compound & space group & case & method & remark & result \\
\hline
PbGeAs$_2$ & Fdd2 & - & PBEsol & doubtful & c 8.930 Å \\
ZrSnPt$_3$Se$_{10}$ & P3m1 & +1.6% biaxial strain in the (0001) plane & r2SCAN+D3(BJ) & - & theoretical band gap 0.00 eV \\
PbGaBO$_4$ & Pnma & - & revTPSS & - & CBM effective mass 0.71 m₀ \\
C$_7$H$_8$O$_2$Te & P-1 & at 2 GPa & rVV10 & doubtful: two programs disagree under rVV10 & hole conductivity effective mass (directional harmonic mean) 1.814 m₀ \\
DySH & P-6m2 & - & MACE-MPA-0 (machine-learned potential) & - & modulus of rigidity (Hill average) 71.61 GPa; Hill-averaged Young's modulus 175.1 GPa; elastic stiffness c11 218.9 GPa; elastic stiffness c12 75.83 GPa; elastic stiffness c13 36.41 GPa; elastic stiffness c33 213.9 GPa \\
ScSbSe$_3$ & - & isolated sheet, +1.6% biaxial strain in its plane & LDA & without LO-TO splitting & highest-frequency Γ mode without LO–TO splitting 271 cm^-1 \\
CoPdSn$_6$ & R-3 & on the lattice of CoCuSn6 & PBEsol & - & electronic density of states near the Fermi level (within about 0.2 eV) 0.618 states/eV per atom; elastic stiffness c11 96.46 GPa; elastic stiffness c12 91.80 GPa; elastic stiffness c13 72.22 GPa; elastic stiffness c33 82.88 GPa; elastic stiffness c44 8.72 GPa \\
LaYAsSb & R3m & - & r2SCAN+D3(BJ) & - & ΔH$_f$ -1.64 eV/atom \\